Relaxed structures from a DFT study of an adlayer of CH3O on Al/Cu-terminated η2-CuAl(001) (axes b < c < a)

They can include metastable forms and reference structures, such as a clean host or a free molecule. Learned potentials proposed many of the starting structures, and made any amorphous part.

A slab (Al60C11Cu55H33O11), relaxed in rev-vdW-DF2 with the first 80 atoms held:
170
Lattice="11.861 0 0 -5.7262 10.3872 0 0 0 30" pbc="T T F"
Al 3.222 1.439 6
Cu 5.719 1.651 6.026
Al -0.295 3.516 6
Cu 2.202 3.728 6.026
Al 8.048 5.594 6
Cu -1.315 5.806 6.026
Al 4.531 7.671 6
Cu 7.028 7.883 6.026
Al 1.013 9.749 6
Cu 3.511 9.961 6.026
Al 8.217 1.863 6.053
Al 4.699 3.94 6.053
Al 1.182 6.018 6.053
Al -2.335 8.095 6.053
Al 6.008 10.173 6.053
Cu 1.074 1.818 7.314
Cu 9.417 3.895 7.314
Cu 5.9 5.973 7.314
Cu 2.382 8.05 7.314
Cu -1.135 10.128 7.314
Cu 10.333 1.429 7.399
Cu 6.815 3.507 7.399
Cu 3.298 5.584 7.399
Cu -0.219 7.662 7.399
Cu -3.737 9.739 7.399
Al 5.745 1.694 8.638
Al 2.228 3.772 8.638
Al -1.29 5.849 8.638
Al 7.054 7.926 8.638
Al 3.536 10.004 8.638
Al 2.954 0.985 8.86
Al -0.563 3.063 8.86
Al 7.78 5.14 8.86
Al 4.263 7.217 8.86
Al 0.745 9.295 8.86
Al 0.163 0.276 9.083
Al 8.507 2.353 9.083
Al 4.989 4.431 9.083
Al 1.472 6.508 9.083
Al -2.046 8.586 9.083
Cu 7.436 0.541 10.321
Cu 3.919 2.618 10.321
Cu 0.401 4.696 10.321
Cu -3.116 6.773 10.321
Cu 5.227 8.851 10.321
Cu 4.834 0.152 10.406
Cu 1.317 2.229 10.406
Cu -2.201 4.307 10.406
Cu 6.143 6.384 10.406
Cu 2.625 8.462 10.406
Al 9.552 0.107 11.668
Cu 0.189 0.319 11.694
Al 2.686 0.531 11.72
Al 6.035 2.185 11.668
Cu 8.532 2.397 11.694
Al -0.832 2.608 11.72
Al 2.517 4.262 11.668
Cu 5.015 4.474 11.694
Al 7.512 4.686 11.72
Al -1 6.34 11.668
Cu 1.497 6.551 11.694
Al 3.995 6.763 11.72
Al -4.518 8.417 11.668
Cu -2.02 8.629 11.694
Al 0.477 8.841 11.72
Cu 7.404 0.486 12.982
Cu 3.886 2.564 12.982
Cu 0.369 4.641 12.982
Cu -3.148 6.718 12.982
Cu 5.195 8.796 12.982
Cu 4.802 0.097 13.067
Cu 1.284 2.175 13.067
Cu -2.233 4.252 13.067
Cu 6.111 6.33 13.067
Cu 2.593 8.407 13.067
Al 0.214 0.362 14.305
Al 8.557 2.44 14.305
Al 5.04 4.517 14.305
Al 1.523 6.595 14.305
Al -1.995 8.672 14.305
Al 5.743 1.792 14.548
Al -1.225 5.888 14.516
Al 7.078 7.956 14.6
Al 3.03 0.979 14.652
Al -0.572 3.093 14.681
Al 2.267 3.663 14.713
Al 4.334 7.249 14.686
Al 0.683 9.393 14.736
Al 7.801 5.164 14.768
Al 3.446 9.912 14.811
Cu 3.246 5.494 15.913
Cu 10.25 1.322 15.979
Cu 0.65 5.013 15.954
Cu -0.292 7.587 15.991
Cu -3.866 9.742 15.964
Cu 7.483 0.955 16.113
Cu 6.75 3.383 16.078
Cu -2.838 7.038 16.056
Cu 5.464 9.239 16.24
Cu 4.213 3.141 16.268
Cu 1.854 8.916 16.837
Al 5.562 5.44 16.887
Cu 2.664 1.508 17.021
Cu 8.557 4.76 17.126
Cu 3.857 7.609 17.087
Cu -0.592 3.247 17.192
Al -2.007 9.057 17.37
Al 0.348 0.886 17.471
Al -1.102 5.73 17.511
Al 7.189 7.962 17.547
Al 5.406 1.568 17.715
Al 1.611 6.551 17.705
Al 8.853 1.982 17.871
Al 1.676 3.384 18.342
O 6.379 6.46 18.289
O -0.957 10.227 18.324
O -3.268 8.425 18.734
Al 4.377 9.459 18.684
O 2.271 5.123 18.777
O -0.008 6.516 18.846
O 8.527 3.412 18.882
H 0.854 9.446 19.029
O 11.711 0.009 19.064
O 9.033 0.58 19.11
H 4.223 4.439 19.081
O 5.804 2.23 19.301
H 3.961 6.204 19.309
C -0.18 9.604 19.382
C 3.527 5.205 19.467
H 6.517 4.847 19.61
C 6.684 5.934 19.608
H -0.605 8.621 19.615
H 7.741 6.125 19.835
O 1.804 2.751 19.983
C 9.103 3.755 20.127
H -2.444 4.811 20.117
C -3.325 8.789 20.126
C -0.028 6.125 20.223
O 4.45 8.49 20.159
H -0.052 5.029 20.324
H 6.042 6.446 20.339
H -3.008 9.836 20.25
H -0.193 10.242 20.271
C -0.06 0.58 20.387
C 8.401 0.672 20.408
H 7.623 1.443 20.359
H -0.58 1.55 20.415
H 4.057 1.837 20.398
H 9.998 3.15 20.361
C 5.086 2.227 20.509
H 3.378 5.037 20.543
H -4.352 8.677 20.5
H 0.99 0.755 20.631
H -0.924 6.546 20.712
H 0.867 6.511 20.734
H -2.655 8.136 20.709
H 2.212 10.099 20.664
H 2.594 7.774 20.8
H 5.006 3.254 20.913
H 8.364 3.62 20.939
H 5.614 10.264 21.095
H 9.147 0.923 21.178
C 3.612 8.024 21.169
H 5.607 1.627 21.286
C 1.721 3.172 21.309
H 1.683 4.271 21.424
H 4.025 7.105 21.626
H 0.811 2.768 21.801
H 2.591 2.81 21.892
H 3.494 8.766 21.985

A slab (Al60C11Cu55H33O11), relaxed in rev-vdW-DF2 with the first 80 atoms held:
170
Lattice="11.861 0 0 -5.7262 10.3872 0 0 0 30" pbc="T T F"
Al 3.222 1.439 6
Cu 5.719 1.651 6.026
Al -0.295 3.516 6
Cu 2.202 3.728 6.026
Al 8.048 5.594 6
Cu -1.315 5.806 6.026
Al 4.531 7.671 6
Cu 7.028 7.883 6.026
Al 1.013 9.749 6
Cu 3.511 9.961 6.026
Al 8.217 1.863 6.053
Al 4.699 3.94 6.053
Al 1.182 6.018 6.053
Al -2.335 8.095 6.053
Al 6.008 10.173 6.053
Cu 1.074 1.818 7.314
Cu 9.417 3.895 7.314
Cu 5.9 5.973 7.314
Cu 2.382 8.05 7.314
Cu -1.135 10.128 7.314
Cu 10.333 1.429 7.399
Cu 6.815 3.507 7.399
Cu 3.298 5.584 7.399
Cu -0.219 7.662 7.399
Cu -3.737 9.739 7.399
Al 5.745 1.694 8.638
Al 2.228 3.772 8.638
Al -1.29 5.849 8.638
Al 7.054 7.926 8.638
Al 3.536 10.004 8.638
Al 2.954 0.985 8.86
Al -0.563 3.063 8.86
Al 7.78 5.14 8.86
Al 4.263 7.217 8.86
Al 0.745 9.295 8.86
Al 0.163 0.276 9.083
Al 8.507 2.353 9.083
Al 4.989 4.431 9.083
Al 1.472 6.508 9.083
Al -2.046 8.586 9.083
Cu 7.436 0.541 10.321
Cu 3.919 2.618 10.321
Cu 0.401 4.696 10.321
Cu -3.116 6.773 10.321
Cu 5.227 8.851 10.321
Cu 4.834 0.152 10.406
Cu 1.317 2.229 10.406
Cu -2.201 4.307 10.406
Cu 6.143 6.384 10.406
Cu 2.625 8.462 10.406
Al 9.552 0.107 11.668
Cu 0.189 0.319 11.694
Al 2.686 0.531 11.72
Al 6.035 2.185 11.668
Cu 8.532 2.397 11.694
Al -0.832 2.608 11.72
Al 2.517 4.262 11.668
Cu 5.015 4.474 11.694
Al 7.512 4.686 11.72
Al -1 6.34 11.668
Cu 1.497 6.551 11.694
Al 3.995 6.763 11.72
Al -4.518 8.417 11.668
Cu -2.02 8.629 11.694
Al 0.477 8.841 11.72
Cu 7.404 0.486 12.982
Cu 3.886 2.564 12.982
Cu 0.369 4.641 12.982
Cu -3.148 6.718 12.982
Cu 5.195 8.796 12.982
Cu 4.802 0.097 13.067
Cu 1.284 2.175 13.067
Cu -2.233 4.252 13.067
Cu 6.111 6.33 13.067
Cu 2.593 8.407 13.067
Al 0.214 0.362 14.305
Al 8.557 2.44 14.305
Al 5.04 4.517 14.305
Al 1.523 6.595 14.305
Al -1.995 8.672 14.305
Al 2.96 1.036 14.647
Al 2.268 3.772 14.608
Al 4.236 7.229 14.58
Al 7.09 7.963 14.594
Al 3.603 10.013 14.586
Al 5.701 1.646 14.726
Al -0.529 3.045 14.652
Al 7.724 5.178 14.665
Al -1.313 5.835 14.669
Al 0.848 9.251 14.703
Cu 7.681 0.807 16.019
Cu 0.645 5.041 16.048
Cu 3.247 5.482 15.992
Cu -3.842 9.711 15.988
Cu 10.362 1.245 16.12
Cu 6.721 3.393 16.086
Cu -2.845 7.2 16.138
Cu -0.281 7.575 16.127
Cu 5.502 9.211 16.097
Cu 4.161 3.077 16.186
Cu -0.197 10.059 16.728
Al 1.102 1.894 16.777
Cu 8.582 4.89 16.88
Cu 4.566 7.24 16.945
Cu 3.489 0.886 17.015
Cu -1.105 3.553 16.956
Al 1.808 6.986 17.398
Al 8.641 2.519 17.5
Al 6.97 7.483 17.51
Al 5.455 4.962 17.586
Al -1.194 5.9 17.732
Al 3.743 9.734 17.724
Al -2.243 8.952 18.015
Al 5.786 1.812 18.06
Al 2.699 4.296 18.051
O 2.408 8.514 18.281
O 1.64 2.818 18.418
O 6.571 6.05 18.685
O -3.973 8.505 18.732
O 7.545 2.118 18.911
O 1.849 5.752 18.865
O 4.283 4.442 19.012
H 0.516 8.516 19.212
H 1.327 10.082 19.164
O 9.905 0.041 19.287
C 1.492 9.007 19.309
H -5.346 9.937 19.349
H 0.055 1.858 19.39
C 0.727 2.718 19.539
O -1.116 5.972 19.487
H 3.255 0.988 19.565
H 0.122 3.629 19.595
H 8.402 6.246 19.638
O -1.46 9.001 19.578
O 5.178 1.787 19.711
H 7.652 4.632 19.768
C 7.458 5.711 19.773
C -4.602 9.251 19.781
H -1.914 4.177 20.206
C 3.93 1.524 20.262
C 7.843 2.061 20.314
C 1.759 6.056 20.269
H 1.919 8.825 20.302
H -3.843 9.82 20.333
H 8.934 2.072 20.448
C 4.573 4.696 20.395
H 1.303 2.578 20.467
C -1.46 5.128 20.548
H 4.796 5.763 20.542
H 0.826 6.6 20.451
H 6.757 8.557 20.474
H 3.412 2.457 20.556
H 2.625 6.655 20.586
H 4.34 8.759 20.552
C 4.25 9.864 20.572
H 7.424 1.143 20.747
H 5.428 4.077 20.697
H 7.002 6.003 20.733
H 7.386 2.913 20.839
H 1.737 5.122 20.848
H -2.538 7.796 20.909
C -1.676 8.486 20.855
H 3.718 4.418 21.02
H 5.132 10.257 21.113
H 4.038 0.909 21.174
H -0.574 4.875 21.162
H -2.18 5.619 21.23
H -0.791 7.925 21.21
H 3.363 10.117 21.181
H -1.859 9.305 21.58

A slab (Al60C12Cu55H36O12), relaxed in rev-vdW-DF2 with the first 80 atoms held:
175
Lattice="11.861 0 0 -5.7262 10.3872 0 0 0 30" pbc="T T F"
Al 3.222 1.439 6
Cu 5.719 1.651 6.026
Al -0.295 3.516 6
Cu 2.202 3.728 6.026
Al 8.048 5.594 6
Cu -1.315 5.806 6.026
Al 4.531 7.671 6
Cu 7.028 7.883 6.026
Al 1.013 9.749 6
Cu 3.511 9.961 6.026
Al 8.217 1.863 6.053
Al 4.699 3.94 6.053
Al 1.182 6.018 6.053
Al -2.335 8.095 6.053
Al 6.008 10.173 6.053
Cu 1.074 1.818 7.314
Cu 9.417 3.895 7.314
Cu 5.9 5.973 7.314
Cu 2.382 8.05 7.314
Cu -1.135 10.128 7.314
Cu 10.333 1.429 7.399
Cu 6.815 3.507 7.399
Cu 3.298 5.584 7.399
Cu -0.219 7.662 7.399
Cu -3.737 9.739 7.399
Al 5.745 1.694 8.638
Al 2.228 3.772 8.638
Al -1.29 5.849 8.638
Al 7.054 7.926 8.638
Al 3.536 10.004 8.638
Al 2.954 0.985 8.86
Al -0.563 3.063 8.86
Al 7.78 5.14 8.86
Al 4.263 7.217 8.86
Al 0.745 9.295 8.86
Al 0.163 0.276 9.083
Al 8.507 2.353 9.083
Al 4.989 4.431 9.083
Al 1.472 6.508 9.083
Al -2.046 8.586 9.083
Cu 7.436 0.541 10.321
Cu 3.919 2.618 10.321
Cu 0.401 4.696 10.321
Cu -3.116 6.773 10.321
Cu 5.227 8.851 10.321
Cu 4.834 0.152 10.406
Cu 1.317 2.229 10.406
Cu -2.201 4.307 10.406
Cu 6.143 6.384 10.406
Cu 2.625 8.462 10.406
Al 9.552 0.107 11.668
Cu 0.189 0.319 11.694
Al 2.686 0.531 11.72
Al 6.035 2.185 11.668
Cu 8.532 2.397 11.694
Al -0.832 2.608 11.72
Al 2.517 4.262 11.668
Cu 5.015 4.474 11.694
Al 7.512 4.686 11.72
Al -1 6.34 11.668
Cu 1.497 6.551 11.694
Al 3.995 6.763 11.72
Al -4.518 8.417 11.668
Cu -2.02 8.629 11.694
Al 0.477 8.841 11.72
Cu 7.404 0.486 12.982
Cu 3.886 2.564 12.982
Cu 0.369 4.641 12.982
Cu -3.148 6.718 12.982
Cu 5.195 8.796 12.982
Cu 4.802 0.097 13.067
Cu 1.284 2.175 13.067
Cu -2.233 4.252 13.067
Cu 6.111 6.33 13.067
Cu 2.593 8.407 13.067
Al 0.214 0.362 14.305
Al 8.557 2.44 14.305
Al 5.04 4.517 14.305
Al 1.523 6.595 14.305
Al -1.995 8.672 14.305
Al 5.789 1.763 14.55
Al -0.67 3.106 14.616
Al -1.18 5.898 14.582
Al 7.062 7.935 14.564
Al 3.015 0.959 14.656
Al 2.081 3.684 14.741
Al 7.812 5.145 14.655
Al 4.263 7.258 14.721
Al 3.504 9.98 14.7
Al 0.753 9.359 14.77
Cu 3.191 5.442 15.942
Cu 10.174 1.377 16.041
Cu 6.808 3.384 16.044
Cu -2.902 7.164 15.953
Cu -3.811 9.605 15.978
Cu 7.569 0.947 16.099
Cu 4.165 3.011 16.092
Cu -0.165 7.543 16.102
Cu 5.475 9.167 16.07
Cu 0.693 5.206 16.344
Cu 0.28 2.807 16.749
Cu 2.45 1.461 16.945
Al 5.397 5.252 16.948
Cu 7.749 5.447 17.11
Cu 4.231 7.438 17.163
Cu 1.379 9.121 17.177
Al 0.248 0.523 17.487
Al 5.244 1.338 17.538
Al 8.931 3.189 17.471
Al -1.511 5.763 17.463
Al 2.315 3.779 17.688
Al -1.96 8.637 17.731
Al 6.852 7.763 17.955
Al 9.348 0.519 18.147
Al 1.366 6.77 18.281
O -0.993 10.077 18.396
O -1.767 4.278 18.511
O 3.116 6.901 18.709
O -3.512 8.778 18.714
O -1.559 7.091 18.762
O 2.523 9.702 18.819
O 10.998 0.352 19.029
O 8.744 2.068 18.962
O 5.549 2.089 19.093
H -0.471 2.817 19.248
H 4.569 3.91 19.156
H 6.348 4.013 19.199
H 2.138 0.34 19.435
O 2.228 3.85 19.428
C 5.479 3.406 19.527
C -0.856 3.805 19.533
H -0.012 4.495 19.62
H 4.656 5.868 19.614
O 6.076 7.753 19.565
C -0.453 9.901 19.746
C -3.631 9.683 19.804
H 0.557 10.306 19.767
H -3.158 6.343 19.866
C 3.689 6.312 19.874
O 0.712 6.652 19.907
C -2.145 6.745 20.023
H -0.42 8.829 19.981
H 3.11 2.127 20.218
C 2.665 9.296 20.184
C 8.257 2.436 20.26
H 8.109 3.525 20.294
H 3.031 5.535 20.265
H -4.58 9.497 20.3
C 11.174 0.492 20.447
H 7.299 1.936 20.444
H 1.943 8.505 20.407
H 3.68 8.918 20.358
H 4.661 0.074 20.463
C 2.487 2.996 20.502
H -1.393 3.739 20.491
H -1.524 5.989 20.51
H -2.819 9.542 20.531
H 5.442 3.449 20.635
H 3.874 7.074 20.64
H 0.208 1.091 20.663
H 6.645 6.056 20.66
H -2.195 7.625 20.675
C 6.464 7.147 20.767
H 10.307 0.999 20.882
H 1.542 2.62 20.943
H 5.539 9.886 20.909
H 2.475 10.148 20.862
H 8.98 2.168 21.043
H 7.386 7.587 21.193
H 3.024 3.54 21.307
C 0.918 6.353 21.253
H 1.071 5.269 21.416
H 5.672 7.267 21.531
H 1.795 6.871 21.687
H 0.038 6.66 21.853

A slab (Al60C12Cu55H36O12), relaxed in rev-vdW-DF2 with the first 80 atoms held:
175
Lattice="11.861 0 0 -5.7262 10.3872 0 0 0 30" pbc="T T F"
Al 3.222 1.439 6
Cu 5.719 1.651 6.026
Al -0.295 3.516 6
Cu 2.202 3.728 6.026
Al 8.048 5.594 6
Cu -1.315 5.806 6.026
Al 4.531 7.671 6
Cu 7.028 7.883 6.026
Al 1.013 9.749 6
Cu 3.511 9.961 6.026
Al 8.217 1.863 6.053
Al 4.699 3.94 6.053
Al 1.182 6.018 6.053
Al -2.335 8.095 6.053
Al 6.008 10.173 6.053
Cu 1.074 1.818 7.314
Cu 9.417 3.895 7.314
Cu 5.9 5.973 7.314
Cu 2.382 8.05 7.314
Cu -1.135 10.128 7.314
Cu 10.333 1.429 7.399
Cu 6.815 3.507 7.399
Cu 3.298 5.584 7.399
Cu -0.219 7.662 7.399
Cu -3.737 9.739 7.399
Al 5.745 1.694 8.638
Al 2.228 3.772 8.638
Al -1.29 5.849 8.638
Al 7.054 7.926 8.638
Al 3.536 10.004 8.638
Al 2.954 0.985 8.86
Al -0.563 3.063 8.86
Al 7.78 5.14 8.86
Al 4.263 7.217 8.86
Al 0.745 9.295 8.86
Al 0.163 0.276 9.083
Al 8.507 2.353 9.083
Al 4.989 4.431 9.083
Al 1.472 6.508 9.083
Al -2.046 8.586 9.083
Cu 7.436 0.541 10.321
Cu 3.919 2.618 10.321
Cu 0.401 4.696 10.321
Cu -3.116 6.773 10.321
Cu 5.227 8.851 10.321
Cu 4.834 0.152 10.406
Cu 1.317 2.229 10.406
Cu -2.201 4.307 10.406
Cu 6.143 6.384 10.406
Cu 2.625 8.462 10.406
Al 9.552 0.107 11.668
Cu 0.189 0.319 11.694
Al 2.686 0.531 11.72
Al 6.035 2.185 11.668
Cu 8.532 2.397 11.694
Al -0.832 2.608 11.72
Al 2.517 4.262 11.668
Cu 5.015 4.474 11.694
Al 7.512 4.686 11.72
Al -1 6.34 11.668
Cu 1.497 6.551 11.694
Al 3.995 6.763 11.72
Al -4.518 8.417 11.668
Cu -2.02 8.629 11.694
Al 0.477 8.841 11.72
Cu 7.404 0.486 12.982
Cu 3.886 2.564 12.982
Cu 0.369 4.641 12.982
Cu -3.148 6.718 12.982
Cu 5.195 8.796 12.982
Cu 4.802 0.097 13.067
Cu 1.284 2.175 13.067
Cu -2.233 4.252 13.067
Cu 6.111 6.33 13.067
Cu 2.593 8.407 13.067
Al 0.214 0.362 14.305
Al 8.557 2.44 14.305
Al 5.04 4.517 14.305
Al 1.523 6.595 14.305
Al -1.995 8.672 14.305
Al 5.79 1.762 14.55
Al -0.668 3.104 14.616
Al -1.18 5.896 14.586
Al 7.065 7.934 14.564
Al 3.017 0.959 14.657
Al 2.081 3.685 14.741
Al 7.81 5.146 14.654
Al 4.264 7.259 14.72
Al 3.505 9.98 14.699
Al 0.755 9.359 14.77
Cu 3.195 5.442 15.943
Cu 10.171 1.379 16.044
Cu 6.812 3.381 16.044
Cu -2.897 7.166 15.958
Cu -3.813 9.606 15.98
Cu 7.571 0.944 16.1
Cu 4.165 3.011 16.09
Cu -0.165 7.543 16.1
Cu 5.477 9.168 16.066
Cu 0.698 5.209 16.349
Cu 0.272 2.815 16.756
Cu 2.443 1.466 16.942
Al 5.411 5.26 16.939
Cu 7.765 5.439 17.109
Cu 4.237 7.439 17.162
Cu 1.383 9.114 17.178
Al 0.243 0.526 17.486
Al 5.258 1.347 17.534
Al 8.944 3.197 17.482
Al -1.506 5.755 17.473
Al 2.317 3.779 17.688
Al -1.932 8.635 17.73
Al 6.877 7.767 17.94
Al 9.342 0.523 18.149
Al 1.378 6.765 18.286
O -0.979 10.086 18.393
O -1.748 4.274 18.531
O 3.129 6.903 18.712
O -3.488 8.78 18.706
O -1.54 7.09 18.766
O 2.521 9.703 18.821
O 10.993 0.354 19.03
O 8.741 2.071 18.967
O 5.56 2.101 19.089
H 4.6 3.933 19.124
H 6.379 4.017 19.198
H -0.467 2.806 19.275
H 2.163 0.349 19.409
O 2.25 3.847 19.43
C 5.498 3.422 19.515
O 6.092 7.761 19.546
C -0.839 3.801 19.554
H 0.011 4.482 19.633
H 4.68 5.885 19.616
C -0.446 9.917 19.746
C -3.617 9.695 19.786
H 0.562 10.324 19.772
C 3.707 6.316 19.876
H -3.137 6.352 19.877
O 0.728 6.645 19.913
C -2.123 6.751 20.03
H -0.411 8.845 19.985
H 3.143 2.126 20.208
C 2.662 9.295 20.186
C 8.268 2.441 20.27
H 8.129 3.531 20.307
H 3.058 5.53 20.263
H -4.574 9.519 20.269
C 11.173 0.477 20.448
H 1.941 8.503 20.408
H 3.677 8.918 20.361
H 4.662 0.089 20.459
H 7.306 1.949 20.46
C 2.512 2.986 20.497
H -1.375 3.747 20.514
H -1.503 5.997 20.519
H -2.818 9.555 20.526
H 5.44 3.471 20.621
H 3.882 7.077 20.645
H 0.202 1.082 20.67
H 6.662 6.078 20.66
H -2.171 7.635 20.678
C 6.482 7.17 20.754
H 10.303 0.971 20.892
H 1.569 2.597 20.93
H 5.548 9.867 20.898
H 2.47 10.147 20.864
H 8.994 2.165 21.047
H 7.405 7.614 21.173
H 3.039 3.527 21.309
C 0.943 6.339 21.256
H 1.116 5.257 21.411
H 5.691 7.299 21.518
H 1.81 6.871 21.692
H 0.058 6.624 21.86

A slab (Al60C12Cu55H36O12), relaxed in rev-vdW-DF2 with the first 80 atoms held:
175
Lattice="11.861 0 0 -5.7262 10.3872 0 0 0 30" pbc="T T F"
Al 3.222 1.439 6
Cu 5.719 1.651 6.026
Al -0.295 3.516 6
Cu 2.202 3.728 6.026
Al 8.048 5.594 6
Cu -1.315 5.806 6.026
Al 4.531 7.671 6
Cu 7.028 7.883 6.026
Al 1.013 9.749 6
Cu 3.511 9.961 6.026
Al 8.217 1.863 6.053
Al 4.699 3.94 6.053
Al 1.182 6.018 6.053
Al -2.335 8.095 6.053
Al 6.008 10.173 6.053
Cu 1.074 1.818 7.314
Cu 9.417 3.895 7.314
Cu 5.9 5.973 7.314
Cu 2.382 8.05 7.314
Cu -1.135 10.128 7.314
Cu 10.333 1.429 7.399
Cu 6.815 3.507 7.399
Cu 3.298 5.584 7.399
Cu -0.219 7.662 7.399
Cu -3.737 9.739 7.399
Al 5.745 1.694 8.638
Al 2.228 3.772 8.638
Al -1.29 5.849 8.638
Al 7.054 7.926 8.638
Al 3.536 10.004 8.638
Al 2.954 0.985 8.86
Al -0.563 3.063 8.86
Al 7.78 5.14 8.86
Al 4.263 7.217 8.86
Al 0.745 9.295 8.86
Al 0.163 0.276 9.083
Al 8.507 2.353 9.083
Al 4.989 4.431 9.083
Al 1.472 6.508 9.083
Al -2.046 8.586 9.083
Cu 7.436 0.541 10.321
Cu 3.919 2.618 10.321
Cu 0.401 4.696 10.321
Cu -3.116 6.773 10.321
Cu 5.227 8.851 10.321
Cu 4.834 0.152 10.406
Cu 1.317 2.229 10.406
Cu -2.201 4.307 10.406
Cu 6.143 6.384 10.406
Cu 2.625 8.462 10.406
Al 9.552 0.107 11.668
Cu 0.189 0.319 11.694
Al 2.686 0.531 11.72
Al 6.035 2.185 11.668
Cu 8.532 2.397 11.694
Al -0.832 2.608 11.72
Al 2.517 4.262 11.668
Cu 5.015 4.474 11.694
Al 7.512 4.686 11.72
Al -1 6.34 11.668
Cu 1.497 6.551 11.694
Al 3.995 6.763 11.72
Al -4.518 8.417 11.668
Cu -2.02 8.629 11.694
Al 0.477 8.841 11.72
Cu 7.404 0.486 12.982
Cu 3.886 2.564 12.982
Cu 0.369 4.641 12.982
Cu -3.148 6.718 12.982
Cu 5.195 8.796 12.982
Cu 4.802 0.097 13.067
Cu 1.284 2.175 13.067
Cu -2.233 4.252 13.067
Cu 6.111 6.33 13.067
Cu 2.593 8.407 13.067
Al 0.214 0.362 14.305
Al 8.557 2.44 14.305
Al 5.04 4.517 14.305
Al 1.523 6.595 14.305
Al -1.995 8.672 14.305
Al 5.79 1.763 14.55
Al -0.669 3.103 14.614
Al -1.181 5.896 14.586
Al 7.065 7.934 14.565
Al 3.017 0.958 14.657
Al 2.079 3.683 14.745
Al 7.81 5.146 14.655
Al 4.264 7.26 14.72
Al 3.505 9.981 14.698
Al 0.754 9.359 14.77
Cu 3.197 5.441 15.942
Cu 10.172 1.379 16.043
Cu 6.813 3.38 16.045
Cu -2.898 7.166 15.959
Cu -3.813 9.606 15.98
Cu 7.571 0.944 16.098
Cu 4.167 3.011 16.093
Cu -0.166 7.543 16.101
Cu 5.477 9.168 16.066
Cu 0.698 5.21 16.349
Cu 0.27 2.816 16.756
Cu 2.443 1.467 16.942
Al 5.415 5.261 16.937
Cu 7.769 5.435 17.11
Cu 4.239 7.438 17.162
Cu 1.376 9.119 17.178
Al 0.243 0.527 17.487
Al 5.26 1.348 17.539
Al 8.949 3.198 17.485
Al -1.505 5.754 17.474
Al 2.316 3.78 17.689
Al -1.934 8.636 17.732
Al 6.877 7.764 17.939
Al 9.343 0.523 18.148
Al 1.372 6.769 18.286
O -0.982 10.086 18.396
O -1.743 4.274 18.536
O 3.124 6.901 18.705
O -3.491 8.78 18.707
O -1.542 7.09 18.766
O 2.52 9.703 18.818
O 10.994 0.352 19.029
O 8.745 2.071 18.968
O 5.562 2.1 19.093
H 4.587 3.923 19.151
H 6.367 4.023 19.2
H -0.465 2.808 19.29
H 2.156 0.347 19.417
O 2.245 3.852 19.43
C 5.494 3.419 19.526
O 6.091 7.756 19.545
C -0.838 3.804 19.563
H 0.014 4.485 19.641
H 4.672 5.879 19.608
C -0.448 9.915 19.749
C -3.622 9.692 19.791
H 0.56 10.325 19.776
H -3.136 6.341 19.874
C 3.704 6.318 19.871
O 0.727 6.651 19.916
C -2.127 6.751 20.029
H -0.411 8.842 19.984
H 3.139 2.13 20.208
C 2.66 9.295 20.184
C 8.269 2.439 20.27
H 8.12 3.529 20.303
H 3.051 5.538 20.265
H -4.579 9.512 20.272
C 11.169 0.474 20.448
H 1.94 8.502 20.404
H 3.676 8.921 20.36
H 4.659 0.084 20.463
H 7.312 1.94 20.462
C 2.503 2.988 20.497
H -1.376 3.756 20.522
H -1.5 6.004 20.524
H -2.822 9.551 20.53
H 5.453 3.462 20.634
H 3.887 7.083 20.634
H 0.198 1.079 20.672
H 6.663 6.068 20.651
H -2.186 7.637 20.673
C 6.479 7.159 20.75
H 10.298 0.967 20.89
H 1.558 2.593 20.923
H 5.544 9.863 20.897
H 2.465 10.146 20.862
H 8.998 2.172 21.047
H 7.4 7.603 21.174
H 3.025 3.528 21.312
C 0.942 6.357 21.261
H 1.109 5.275 21.426
H 5.687 7.281 21.514
H 1.814 6.886 21.691
H 0.06 6.654 21.864
